## exchange reaction Ga(CH3)3(g) + Al(CH3)2Cl(g) → Ga(CH3)2Cl(g) + Al(CH3)3(g)
r²SCAN-D4//ωB97X-D3(BJ) results
remark: not checked against measurements
ΔH of reaction at 298 K: 21.4 kJ mol⁻¹

## gas-phase reaction CH3CCCCH → CH2CCCCH + H
r²SCAN+rVV10//PBE0-D3(BJ) results
molar reaction enthalpy at 298 K: 332.8 kJ mol⁻¹

## the gas-phase reaction AlH2F → AlHF + H
r²SCAN-D4//PBE0-D3(BJ) results
remark: not checked against measurements
molar reaction enthalpy at 298 K: 336.4 kJ mol⁻¹

## bimolecular oxidative-addition reaction between Mo(C6H6)(CO)2(g) and SiH4(g) producing MoH(C6H6)(SiH3)(CO)2(g)
r²SCAN-D4//ωB97X-D3(BJ) results
remark: the same calculation in ωB97M-V missed its lab check on transition metals' reaction enthalpies; the bond is only partly broken in the product
ΔH of reaction at 298 K: -134.1 kJ mol⁻¹

## the gas-phase reaction Al(acac)Cl2 → Al(CH3)Cl2 + CH3C(O)CHCO, acac: acetylacetonate
ωB97M(2)//PBE0-D3(BJ) results
remark: not checked against measurements
molar reaction enthalpy at 298 K: 356.0 kJ mol⁻¹

## gas-phase reaction Ru(cyclo[CHCHCHCHN])(EtCp) + Si(OH)(NH2)3 → Ru(OSi(NH2)3)(EtCp) + cyclo[CHCHCHCHNH], second reactant: a molecular model of a silanol on nitride; surface modeled: silicon nitride
ωB97M-V//ωB97X-D3(BJ) results
remark: not checked against measurements; the new group bends back onto the metal, which a surface may not allow
ΔH of reaction at 298 K: 102.1 kJ mol⁻¹
reaction free energy ΔG at 100 °C and 1 bar: 104.2 kJ mol⁻¹
reaction free energy ΔG at 200 °C and 1 bar: 105.6 kJ mol⁻¹
reaction free energy ΔG at 300 °C and 1 bar: 107.1 kJ mol⁻¹
reaction free energy ΔG at 400 °C and 1 bar: 108.9 kJ mol⁻¹

## gas-phase reaction Al(N(CH3)2)2Br → Al(N(CH3)2)Br + N(CH3)2
ωB97M-V//PBE0-D3(BJ) results
remark: not checked against measurements
molar reaction enthalpy at 298 K: 385.0 kJ mol⁻¹

## gas-phase reaction Si(vinyl)Cl3 → SiHCl3 + C2H2
r²SCAN-D4//PBE0-D3(BJ) results
remark: not checked against measurements
enthalpy change of the reaction at 298 K: 202.7 kJ mol⁻¹

## gas-phase reaction Hf(MeCp)2Me(OMe) + NH3 → Hf(MeCp)Me(NH2)(OMe) + MeCpH
r²SCAN-D4//PBE0-D3(BJ) results
remark: not checked against measurements
enthalpy change of the reaction at 298 K: 62.3 kJ mol⁻¹

## gas-phase reaction Ca(OEt)2 → Ca(OH)(OEt) + C2H4
CCSD(T)//PBE0-D3(BJ) results
remark: not checked against measurements
enthalpy change of the reaction at 298 K: 52.3 kJ mol⁻¹

## the gas-phase reaction SiH4 + H2O → SiH3(OH) + H2
PBE0-D3(BJ) results
enthalpy change of the reaction at 298 K: -60.8 kJ mol⁻¹
molar reaction entropy Δ_rS_m at 298 K and 1 bar: -5 J/(mol K)

## gas-phase reaction Ta(CH3O)5 → Ta(CH3O)4 + CH3O
r²SCAN+rVV10//PBE0-D3(BJ) results
remark: not checked against measurements
molar reaction enthalpy at 298 K: 413.1 kJ mol⁻¹

## gas-phase reaction VCl4 + H2O → VCl3(OH) + HCl
PBE0-D3(BJ) results
remark: not checked against measurements
enthalpy change of the reaction at 298 K: 10.4 kJ mol⁻¹
molar reaction entropy Δ_rS_m at 298 K and 1 bar: 12 J/(mol K)

## the gas-phase reaction NbH3Cp2 → NbHCp2 + H2
RPBE//PBE0-D3(BJ) results
remark: not checked against measurements
molar reaction enthalpy at 298 K: 66.5 kJ mol⁻¹

## gas-phase abstraction Ir(MeCp)(cod) + OH → Ir(cyclo[C(CH2)CHCHCHCH])(cod) + H2O, cod: 1,5-cyclooctadiene
PW6B95-D3(BJ)//ωB97X-D3(BJ) results
remark: the same calculation in ωB97M-V missed its lab check on transition metals' reaction enthalpies
ΔH of reaction at 298 K: -110.7 kJ mol⁻¹

## exchange reaction IrF6(g) + Al(C2H5)3(g) → Ir(C2H5)F5(g) + Al(C2H5)2F(g)
r²SCAN-D4//ωB97X-D3(BJ) results
remark: not checked against measurements; strong spin-orbit coupling is left out
ΔH of reaction at 298 K: -214.9 kJ mol⁻¹

## gas-phase reaction CoF2 → CoF + F
ωB97M(2)//PBE0-D3(BJ) results
molar reaction enthalpy at 298 K: 517.0 kJ mol⁻¹

## gas-phase reaction Ti(N(CH3)2)2Cl2 → Ti(N(CH3)2)Cl2 + N(CH3)2
r²SCAN-D4//PBE0-D3(BJ) results
remark: not checked against measurements
molar reaction enthalpy at 298 K: 311.7 kJ mol⁻¹

## gas-phase reaction Ru(CH2CHCH2)2(cod) → RuH(CH2CHCH2)(cod) + CH2CCH2, cod: 1,5-cyclooctadiene
RPBE//PBE0-D3(BJ) results
remark: not checked against measurements
molar reaction enthalpy at 298 K: 135.3 kJ mol⁻¹

## gas-phase protolysis Si(CH3)3(N(CH3)2) + HI → SiI(CH3)2(N(CH3)2) + CH4
CCSD(T)//ωB97X-D3(BJ) results
ΔH of reaction at 298 K: -111.1 kJ mol⁻¹

## gas-phase addition of H2 to RuO4 to form RuO2(OH)2
r²SCAN-D4//ωB97X-D3(BJ) results
remark: not checked against measurements
ΔH of reaction at 298 K: -157.4 kJ mol⁻¹

## gas-phase reaction MoOCl3 → MoOCl2 + Cl
rev-vdW-DF2//PBE0-D3(BJ) results
molar reaction enthalpy at 298 K: 357.3 kJ mol⁻¹

## gas-phase reaction MoO2(Me-amd)2 + H2 → MoO2H(Me-amd) + HMe-amd, Me-amd: N,N'-dimethylacetamidinato
ωB97M-V//PBE0-D3(BJ) results
remark: not checked against measurements
enthalpy change of the reaction at 298 K: 61.2 kJ mol⁻¹
Gibbs free energy change of the reaction at 298 K and 1 bar: 39 kJ mol⁻¹
Gibbs free energy change of the reaction at 500 K and 1 bar: 22 kJ mol⁻¹
Gibbs free energy change of the reaction at 700 K and 1 bar: 7 kJ mol⁻¹

## formation of [IrH(SiH3)(acac)(CO)] by gas-phase oxidative addition of SiH4 to [Ir(acac)(CO)], acac: acetylacetonate
ωB97M-V//ωB97X-D3(BJ) results
remark: this method missed its lab check on transition metals' reaction enthalpies
ΔH of reaction at 298 K: -245.0 kJ mol⁻¹
reaction free energy ΔG at 100 °C and 1 bar: -192.6 kJ mol⁻¹
reaction free energy ΔG at 200 °C and 1 bar: -178.0 kJ mol⁻¹
reaction free energy ΔG at 300 °C and 1 bar: -163.6 kJ mol⁻¹
reaction free energy ΔG at 400 °C and 1 bar: -149.3 kJ mol⁻¹